DFT results

1. amorphous oxide of Ga and Zn in the atomic ratio 1:1, Ga atom (bonded to 4 O; 3.15 Å from the defect) at interstitial H (charge -1; as H on metal; nearest metals Ga at 1.5 Å, Zn at 2.1 Å, Ga at 2.7 Å, Zn at 2.9 Å and Ga at 3.1 Å): r2SCAN meta-GGA (remark: such values missed their lab check; a learned potential made the glass; usually not the lowest form at this charge) NQCC C_Q for Ga-71 -10.9 MHz, EFG asymmetry parameter η 0.49
2. amorphous oxide of Ga and Zn in the atomic ratio 5:1, Ga atom (bonded to 4 O at 1.80 to 1.89 Å) (the lower in coupling of 2 such), no defects, quench #4: r2SCAN meta-GGA (remark: such values missed their lab check; a learned potential made the glass) NQCC C_Q for Ga-71 13.3 MHz, EFG asymmetry parameter η 0.83
3. amorphous oxide of Ga and Zn in the atomic ratio 2:1, Ga atom (bonded to 4 O; 3.31 Å from the defect) at an O vacancy (charge 0; the missing O was bonded to 2 Ga and 1 Zn; nearest metals Ga at 1.4 Å, Ga at 1.6 Å, Zn at 2.4 Å, Ga at 3.1 Å and Ga at 3.3 Å): LAK on r2SCAN geometries (remark: such values missed their lab check; a learned potential made the glass) NQCC C_Q for Ga-71 -15.8 MHz
4. Ga₂O₃ in the amorphous phase, Ga atom (bonded to 4 O at 1.79 to 1.89 Å) (the lower in coupling of 2 such), no defects, quench #6: r2SCAN meta-GGA (remark: such values missed their lab check; a learned potential made the glass) NQCC C_Q for Ga-71 -18.7 MHz, EFG asymmetry parameter η 0.89
5. a-InGaZnO₄ (cooling rate 3 K/ps), Ga atom (bonded to 4 O; 3.55 Å from the defect) at an O vacancy holding one H (charge -1; as H on metal; the missing O was bonded to 2 Ga and 2 Zn; nearest metals Ga at 1.6 Å, Zn at 1.7 Å, Zn at 2.0 Å, Ga at 2.5 Å and Zn at 3.4 Å): r2SCAN meta-GGA (remark: such values missed their lab check; a learned potential made the glass; it may ionize in a larger cell; metals trap two of the electrons, and in HSE06 such forms are almost never as stable as charge +1; the sign means little, as η is near 1) NQCC C_Q for Ga-71 6.4 MHz, EFG asymmetry parameter η 0.95
6. amorphous oxide of Ga and Zn in the atomic ratio 1:2, Ga atom (neighbours O at 1.75, 1.78 and 1.80 Å; nearest metal Zn at 3.12 Å; 2.46 Å from the defect) at an O vacancy (charge +2; the missing O was bonded to 1 Ga and 2 Zn; nearest metals Zn at 2.1 Å, Zn at 2.1 Å, Ga at 2.5 Å, Zn at 2.9 Å and Zn at 3.3 Å): r2SCAN meta-GGA (remark: such values missed their lab check; a learned potential made the glass; includes a lasting rearrangement of the glass) NQCC C_Q for Ga-71 64.6 MHz, EFG asymmetry parameter η 0.26
7. amorphous oxide of In and Ga in the atomic ratio 1:5, Ga atom (bonded to 5 O at 1.85 to 2.23 Å), no defects, quench #5: HSE06 on r2SCAN geometries (remark: such values missed their lab check; a learned potential made the glass) NQCC C_Q for Ga-71 9.3 MHz
8. amorphous indium gallium zinc oxide with an atomic ratio of In:Ga:Zn = 1:3:2, Ga atom (with a share of the trapped electrons; neighbours O at 1.87, 1.90 and 1.94 Å; nearest metal Ga at 2.66 Å; 1.6 Å from the defect) at an O vacancy (charge 0; the missing O was bonded to 2 Ga and 1 Zn; nearest metals Ga at 1.5 Å, Ga at 1.6 Å, Zn at 1.9 Å, Ga at 3.5 Å and Zn at 3.5 Å): HSE06 on r2SCAN geometries (remark: such values missed their lab check; a learned potential made the glass; the sign means little, as η is near 1) NQCC C_Q for Ga-71 14.0 MHz, EFG asymmetry parameter η 0.90
9. amorphous In-Ga-Zn oxide (In:Ga:Zn = 1:4:1), Ga atom (bonded to 4 O at 1.76 to 1.99 Å), defect-free, quenched sample 7: r2SCAN meta-GGA (remark: such values missed their lab check; a learned potential made the glass; the sign means little, as η is near 1) NQCC C_Q for Ga-71 -35.9 MHz, EFG asymmetry parameter η 0.91
10. amorphous indium gallium zinc oxide with an atomic ratio of In:Ga:Zn = 2:3:1, Ga atom (bonded to 4 O at 1.84 to 1.90 Å), no defects, quench #5: r2SCAN meta-GGA (remark: such values missed their lab check; a learned potential made the glass) NQCC C_Q for Ga-71 -15.1 MHz, EFG asymmetry parameter η 0.85
11. amorphous In-Ga oxide (In:Ga = 2:1), Ga atom (bonded to 4 O; 3.90 Å from the defect) at interstitial H (charge -1; as a hydroxyl; nearest metals Ga at 2.4 Å, In at 2.6 Å, Ga at 2.8 Å, In at 3.0 Å and In at 3.1 Å): r2SCAN meta-GGA (remark: such values missed their lab check; a learned potential made the glass; metals trap two of the electrons, and in HSE06 such forms are almost never as stable as charge +1) NQCC C_Q for Ga-71 -14.9 MHz, EFG asymmetry parameter η 0.43
12. amorphous oxide of In and Ga in the atomic ratio 1:2, Ga atom (bonded to 5 O; 3.29 Å from the defect) at interstitial H (charge -1; as H on metal; nearest metals Ga at 1.7 Å, In at 1.9 Å, Ga at 3.0 Å, Ga at 3.3 Å and In at 3.3 Å): LAK on r2SCAN geometries (remark: such values missed their lab check; a learned potential made the glass; usually not the lowest form at this charge) NQCC C_Q for Ga-71 19.3 MHz
13. amorphous In-Ga-Zn oxide (In:Ga:Zn = 3:2:1), Ga atom (bonded to 5 O at 1.90 to 2.00 Å), defect-free, quenched sample 3: r2SCAN meta-GGA (remark: such values missed their lab check; a learned potential made the glass) NQCC C_Q for Ga-71 19.8 MHz, EFG asymmetry parameter η 0.27
14. amorphous oxide of In and Ga in the atomic ratio 1:1, Ga atom (bonded to 4 O; 3.89 Å from the defect) at interstitial H (charge -1; as a hydroxyl; nearest metals Ga at 2.4 Å, In at 2.7 Å, In at 2.8 Å, Ga at 3.0 Å and Ga at 3.1 Å): r2SCAN meta-GGA (remark: such values missed their lab check; a learned potential made the glass; it may ionize in a larger cell; metals trap two of the electrons, and in HSE06 such forms are almost never as stable as charge +1) NQCC C_Q for Ga-71 -20.3 MHz, EFG asymmetry parameter η 0.82
15. amorphous indium gallium zinc oxide with an atomic ratio of In:Ga:Zn = 1:1:4, Ga atom (bonded to 5 O and 1 H; to 5 O without the defect; 1.85 Å from the defect) at interstitial H (charge -1; as H on metal; nearest metals Zn at 1.8 Å, Ga at 1.8 Å, Zn at 2.2 Å, Zn at 2.5 Å and Zn at 2.7 Å): HSE06 on r2SCAN geometries (remark: such values missed their lab check; a learned potential made the glass; usually not the lowest form at this charge) NQCC C_Q for Ga-71 -20.9 MHz
16. amorphous indium gallium zinc oxide with an atomic ratio of In:Ga:Zn = 3:1:2, Ga atom (bonded to 4 O; 3.76 Å from the defect) at an O vacancy holding one H (charge -1; as H on metal; the missing O was bonded to 1 In and 3 Zn; nearest metals Zn at 1.7 Å, Zn at 1.9 Å, In at 2.0 Å, Zn at 2.1 Å and Zn at 3.3 Å): HSE06 on r2SCAN geometries (remark: such values missed their lab check; a learned potential made the glass; it may ionize in a larger cell; metals trap two of the electrons, and in HSE06 such forms are almost never as stable as charge +1) NQCC C_Q for Ga-71 -7.5 MHz